DFT results

Ag3Zn, (111)-cut slab, ~9 Å thick, outermost Ag replaced by Pt / WC (remark: doubtful) / density of states within about 0.2 eV of the Fermi energy 0.348 states/eV per atom
HgMgS2 (P4/mmm), (110) surface, 10.7 Å film / PBE (remark: doubtful) / density of states within about 0.2 eV of the Fermi energy 0.158 states/eV per atom
Ni3Pd2, (100)-cut slab, ~7 Å thick ({211} of the parent cubic lattice), outermost Pd replaced by In / PBE / density of states within about 0.2 eV of the Fermi energy 1.374 states/eV per atom / DOS spin polarization near E_F -66.08 % / maximum site-projected spin moment 0.577 Bohr magnetons
Nb3Te4 (P63/m, #176), (0001) surface, film thickness 9.1 Å / r2SCAN / density of states within about 0.2 eV of the Fermi energy 0.917 states/eV per atom